DFT results

DFT-PBEsol run on MnFe in Pm3̄m, no. 221 finished: density of states within about 0.4 eV of the Fermi level = 1.341 states/eV per atom, spin polarisation near the Fermi level = 54.01 %, largest spin moment on one atom = 1.622 μB